Computed values

Task: estimate the DFT-PBE result for Ru2PSb(010) surface (space group Pmn21, #31) (19.4 Å film).
Answer: density of states within about 0.2 eV of the Fermi level 0.703 states/eV per atom